Calculated properties

| compound | space group | method | remark | result | observed |
|---|---|---|---|---|---|
| Y₂NiCu₃ | Pmm2 | r2SCAN | - | number of electrons in occupied 4d states per Y atom 2.2; centre of gravity of the occupied Y 4d states with respect to the Fermi energy -2.41 eV; number of electrons in occupied 3d states per Ni atom 8.9; centre of gravity of the occupied Ni 3d states with respect to the Fermi energy -1.66 eV; number of electrons in occupied 3d states per Cu atom 9.7; centre of gravity of the occupied Cu 3d states with respect to the Fermi energy -3.29 eV | - |
| Mn₂Cm₃Sb₃O₁₄ | R3̄m | r²SCAN+U shifted to the HSE06 gap | - | ordinary-ray index of refraction at a wavelength of 589 nm 2.08; RI at 589 nm (along c) 2.09 | - |
| HoRu₂SiC | Cmcm | r2SCAN | - | C_abs/V of a small sphere in water (400–700 nm) 14 μm²/μm³; C_abs/V of a small sphere in water (700–1350 nm) 6.9 μm²/μm³ | - |
| LaPd₂Ga₅ | Immm | r2SCAN | - | hyperbolic bandwidth 0.00 eV; mean interband ε″ (800–2500 nm) 36 | - |
| LaTaO₄ (lanthanum tantalate) | I4₁/a | r2SCAN | - | electron density-of-states effective mass 9.8 m_0; effective density of states at the conduction band edge at room temperature 7.6e+20 cm⁻³; CB1–CB2 separation 0.00 eV; hole effective mass m_p* 3.4 m_0; hole density-of-states effective mass 11 m_0; effective density of states in the valence band at room temperature 9.8e+20 cm⁻³ | - |
| Ba₂CaCuNi₂F₁₄ | Cc | HSE06 | - | computed band-gap energy 1.24 eV | - |
| SrCrSn₂F₈ | Pmmm | r²SCAN+U | - | electron density-of-states effective mass 4.3 m_0; effective density of states at the conduction band edge at room temperature 2.2e+20 cm⁻³; splitting between the lowest CB and the next like-spin CB 0.23 eV; hole density-of-states effective mass 22 m_0; effective density of states in the valence band at room temperature 2.5e+21 cm⁻³; VB1–VB2 splitting in the spin channel of the VBM 0.37 eV | - |
| RbCrP2Se5S2 | C2 | r²SCAN+rVV10 | - | effective electron mass in the b direction 2.4 m_0; m_n* at 13° to the bc-plane normal 23 m_0; electron effective mass in a direction tilted 13 degrees from the c axis 33 m_0 | - |
| CaFeCoSi2 | I-4m2 | r2SCAN | - | main component V_zz of the EFG tensor at Ca -1.91 ×10²¹ V/m²; EFG asymmetry (Ca) 0.01; absolute value of the nuclear quadrupole coupling constant of calcium 1.88 MHz; highest zero-field quadrupole resonance frequency of the Ca nuclei 0.403 MHz; main component V_zz of the EFG tensor at Fe 1.25 ×10²¹ V/m²; EFG asymmetry (Fe) 0.51 | - |
| Ca₃Au₂In₄ | C2/m | r2SCAN | - | ħω_p 3.72 eV; √⟨v_F²⟩ 5.78 ×10⁵ m/s; bulk resistivity × electron mean free path 22.2 ×10⁻¹⁶ Ω m²; minimum unscreened plasma frequency 2.90 eV; maximum Drude plasma frequency 4.23 eV; ρ × λ (best axis) 17.0 ×10⁻¹⁶ Ω m² | - |
| MoPt6Cu | P4/mmm | r2SCAN | - | number of electrons in occupied 4d states per Mo atom 5.1; centre of gravity of the occupied Mo 4d states with respect to the Fermi energy -3.75 eV; number of electrons in occupied 5d states per Pt atom 8.9; centre of gravity of the occupied Pt 5d states with respect to the Fermi energy -3.80 eV; number of electrons in occupied 3d states per Cu atom 9.8; centre of gravity of the occupied Cu 3d states with respect to the Fermi energy -2.13 eV | - |
| AgPuCl₆ | R3̄ | r²SCAN+U | - | shortest Pu–Cl bond length 2.54 Å; shortest Ag–Cl bond length 2.67 Å | - |
| AgSn₂Se₃S | R3̄m | r²SCAN+rVV10 | - | ħω_p 3.04 eV; √⟨v_F²⟩ 4.51 ×10⁵ m/s; bulk resistivity × electron mean free path 25.3 ×10⁻¹⁶ Ω m²; minimum unscreened plasma frequency 2.96 eV; maximum Drude plasma frequency 3.19 eV; ρ × λ (best axis) 23.0 ×10⁻¹⁶ Ω m² | - |
| MgCo₄B₄ | Cmme | r2SCAN | - | density of electronic states at ε_F 0.34 per eV per atom | - |
| LiTiO2 | Fddd | r²SCAN+U | - | energy above hull (E_hull) 7 meV/atom; crystal density 3.95 g/cm3 | LiTiO2 (Fm-3m): density = 3.8 g/cm³ (powder, cubic, disordered Li and Ti) |
| Sr₂Pd₆BiP | Pmmn | r2SCAN | - | absolute value of the nuclear quadrupole coupling constant of bismuth 321 MHz; highest zero-field quadrupole resonance frequency of the Bi nuclei 50.1 MHz; main component V_zz of the EFG tensor at P -2.62 ×10²¹ V/m²; EFG asymmetry (P) 0.94 | - |
| HfRh4Zn3 | P4/mmm | r2SCAN | - | mean interband ε″ (800–2500 nm) 24 | - |
| NiAlCr₄S₈ | F4̄3m | r2SCAN | - | electron density-of-states effective mass 2.0 m_0; effective density of states at the conduction band edge at room temperature 7.1e+19 cm⁻³; splitting between the lowest CB and the next like-spin CB 0.15 eV; hole effective mass m_p* 5.5 m_0; hole density-of-states effective mass 10 m_0; effective density of states in the valence band at room temperature 8.2e+20 cm⁻³ | - |
| BaSrGe | P4/nmm | r2SCAN | - | shortest Sr–Ge bond length 3.22 Å; shortest Ba–Ge bond length 3.23 Å | - |
| C6H11N2O4P | P-1 | r2SCAN | - | r²SCAN bandgap excluding SOC 4.07 eV | - |
| Y₂CuO₄ | Cmce | r2SCAN | elastically unstable | crystal density 5.80 g/cm3 | - |
| BaNiCuGe₂ | I4̄m2 | r2SCAN | - | worst-axis resistivity scaling figure of merit ρ_0 × λ 27.1 ×10⁻¹⁶ Ω m² | - |
| IrPS | P2₁/c | r²SCAN + spin-orbit coupling | - | electronic band gap at the r2SCAN+SOC level 1.60 eV | - |
| C8H10N4Se2 | C2/c | r²SCAN+rVV10 | - | energy above hull (E_hull) 223 meV/atom; cohesion energy 4.56 eV/atom; crystal density 2.10 g/cm3 | - |
| TaHPo₂ | R3m | r²SCAN+rVV10 | - | energy above hull (E_hull) 0.0 meV/atom; cohesion energy 4.12 eV/atom; crystal density 11.29 g/cm3; E_form (SOC) -0.141 eV/atom | - |
| Sc8SiTe4Se3 | R-3m | r2SCAN | - | average Bader volume per Sc atom 12.0 Å^3; average Bader volume per Si atom 31.2 Å^3; average Bader volume per Te atom 37.1 Å^3; average Bader volume per Se atom 30.1 Å^3 | - |
| PbNbS₂ | P6₃/mmc | r2SCAN | - | mean interband ε″ (800–2500 nm) 8.2 | - |
| SrIrGa4 | Cmcm | r2SCAN | - | shortest Ir–Ga bond length 2.46 Å; Ga–Ga nearest-neighbor distance 2.67 Å; shortest Sr–Ga bond length 3.09 Å | - |
| Cs₃NaU₂Se₆ | C2/m | r²SCAN+rVV10 | - | magnetization M 0.33 μB/atom | - |
| Co₂P₂O₇ (cobalt pyrophosphate) | C2/c | r²SCAN+U | - | number of electrons in occupied 3d states per Co atom 7.2; normalized first moment of the occupied Co 3d projected density of states about the VBM -2.49 eV; number of electrons in occupied 3p states per P atom 1.1; normalized first moment of the occupied P 3p projected density of states about the VBM -6.30 eV; number of electrons in occupied 2p states per O atom 5.1; normalized first moment of the occupied O 2p projected density of states about the VBM -3.91 eV | - |
| C₁₀H₉BrClNO₂ | P2₁ | r²SCAN+rVV10 | - | m_h* (8° from a) 7.9 m_0; effective hole mass parallel to b 8.0 m_0; effective mass of holes at 8° to the ab-plane normal 28 m_0 | - |
| TaRh₃Al₂ | P4/mmm | r2SCAN | - | ε_2^inter(3 eV) 12; ε_2^inter(5 eV) 9.3 | - |